Computed values

| Formula | Space group | Theory | Remark | Result |
|---|---|---|---|---|
| NaLuPo2 | R-3m | DFT-r2SCAN | - | hole mass (harmonic mean over directions) 0.229 m_e |
| orthorhombic BaSrZnP2 | Cmc2_1, No. 36 | DFT-PBEsol | - | hole mass (harmonic mean over directions) 0.338 m_e; shear modulus (Hill average) 29.18 GPa; Young's modulus (Hill average) 72.97 GPa; Poisson's ratio (Hill average) 0.250; longitudinal speed of sound in a polycrystal 4.400 km/s |
| CuHg2AlS4 | I-42m | OFR2 | - | hole mass (harmonic mean over directions) 2.675 m_e |
| monoclinic LaAuO3 | P2_1/m, No. 11 | optB88-vdW | - | hole mass (harmonic mean over directions) 2.100 m_e |
| rhombohedral KRhSe2 | R-3m, No. 166 | DFT (LDA) | - | hole mass (harmonic mean over directions) 1.091 m_e |
| orthorhombic Sn2SiC3 | Imm2, No. 44 | DFT-HSE06 | - | hole mass (harmonic mean over directions) 0.352 m_e |
| trigonal GaB2P2Sb | P3m1, No. 156 | MS0 | - | hole mass (harmonic mean over directions) 0.258 m_e |
| monoclinic TaAlSeCl4 | C2, No. 5 | DFT-r2SCAN | - | hole mass (harmonic mean over directions) 0.489 m_e |
| orthorhombic zirconium germanate | Cmmm, No. 65 | DFT (LDA) | - | hole mass (harmonic mean over directions) 1.693 m_e |
| AgAuInBS4 | I-4 | DFT-PBEsol | - | hole mass (harmonic mean over directions) 0.669 m_e; highest zone-centre vibration of the computed cell 602.0 cm⁻¹ |
| monoclinic ordered WS1.5Te0.5 | Pm, No. 6 | r2SCAN+D3(BJ) | - | hole mass (harmonic mean over directions) 0.841 m_e |
| cubic rubidium silver bismuth chloride | Fm-3m, No. 225 | DFT (LDA) | - | hole mass (harmonic mean over directions) 0.384 m_e |
| monoclinic CaPb2BrCl5 | Cm, No. 8 | r2SCAN+rVV10 | - | hole mass (harmonic mean over directions) 2.427 m_e; highest zone-centre vibration of the computed cell 247.0 cm⁻¹; energy of mixing from CaPb2Br6 and CaPb2Cl6 in the C2/m structure 1.768 meV/atom |
| monoclinic Rb2SrPb2Se4 | C2/m, No. 12 | DFT (LDA) | - | hole mass (harmonic mean over directions) 0.953 m_e |
| PbZnS2 | Pmn21 | optPBE-vdW | - | hole mass (harmonic mean over directions) 0.899 m_e |
| trigonal Hf2GeN4 | P-3m1, No. 164 | DFT-PBEsol | - | hole mass (harmonic mean over directions) 0.864 m_e |
| cubic Cs2TlIrCl6 | Fm-3m, No. 225 | DFT-r2SCAN | doubtful: two programs disagree under PBEsol | hole mass (harmonic mean over directions) 3.125 m_e |
| orthorhombic CsAgO2 | Pmmm, No. 47 | SCAN | - | hole mass (harmonic mean over directions) 1.922 m_e |
| HfSnGe2O8 | Pmmm | r2SCAN+rVV10 | - | hole mass (harmonic mean over directions) 1.521 m_e |
| hexagonal YHBrI | P6_3mc, No. 186 | r2SCAN+rVV10 | - | hole mass (harmonic mean over directions) 0.929 m_e |
| monoclinic Cu3Sc2InO6 | C2/m, No. 12 | DFT-r2SCAN | doubtful: two programs disagree under PBEsol | hole mass (harmonic mean over directions) 2.588 m_e |
| B7P2As3Sb2 | R3m | DFT-PBEsol | doubtful: the gap is so narrow that the bands may be inverted | hole mass (harmonic mean over directions) 0.305 m_e |
| orthorhombic Br4I3Cl | Imm2, No. 44 | r2SCAN+D3(BJ) | doubtful: it relaxed to a cell whose proportions differ from the given one's by over 8% | hole mass (harmonic mean over directions) 1.334 m_e; shear modulus (Hill average) 4.92 GPa; Young's modulus (Hill average) 12.72 GPa; highest zone-centre vibration of the computed cell 205.6 cm⁻¹; energy of mixing from BrCl and BrI in the Cmcm structure -9.883 meV/atom; Poisson's ratio (Hill average) 0.292 |
| Y2BiSbSe6 | Pm | GLLB-SC | - | hole mass (harmonic mean over directions) 0.834 m_e |
| RbIrS2 | R-3m | WC | - | hole mass (harmonic mean over directions) 0.817 m_e |
| monoclinic Rb2Li2GeO4 | C2/m, No. 12 | SCAN | - | hole mass (harmonic mean over directions) 2.037 m_e |
| orthorhombic ordered Ga0.5Al0.5Te | Pnma, No. 62 | DFT-r2SCAN | - | hole mass (harmonic mean over directions) 0.869 m_e |
| monoclinic Sc2GeSe4 | C2/m, No. 12 | DFT (LDA) | doubtful: the gap is so narrow that the bands may be inverted | hole mass (harmonic mean over directions) 0.452 m_e |
| Zn3MoO6 | R3 | OFR2 | - | hole mass (harmonic mean over directions) 0.967 m_e |
| SrGeP2 | I-42d | vdW-DF-C09 | - | hole mass (harmonic mean over directions) 0.315 m_e |
| orthorhombic Mg4SnSe5 | Immm, No. 71 | r2SCAN+rVV10 | - | hole mass (harmonic mean over directions) 0.215 m_e |
| orthorhombic ordered Mg0.5Cd0.5O | Pmmn, No. 59 | DFT-PBEsol | doubtful | hole mass (harmonic mean over directions) 1.322 m_e |